Calculated properties

A sheet of BiIn$_{2}$SbSe$_{3}$Te$_{3}$ was studied in HSE06@PBE (remark: doubtful), where its valence band maximum below the vacuum level equals 5.92 eV.
Within revPBE, a sheet of ZrNCl (biaxial strain ε$_{∥}$ = -2.4%) is found to have a valence band maximum below the vacuum level of 6.24 eV.